DFT results

r2SCAN meta-GGA run on barium neptunium molybdenum oxide (BaNpMoO6) (P312) finished: formation energy from the elements = -2.9 eV atom⁻¹
r2SCAN meta-GGA run on Ca-La-Zn compound Ca3LaZn4 (P4/mmm) finished: formation energy from the elements = -0.3 eV atom⁻¹
r2SCAN meta-GGA run on Pd6AgAu5 (Cmmm) finished: formation energy from the elements = -0.1 eV atom⁻¹
r2SCAN meta-GGA run on Zr-Pd-Pt-Zn compound Zr3Pd2PtZn3 (P-62m) finished: formation energy from the elements = -0.7 eV atom⁻¹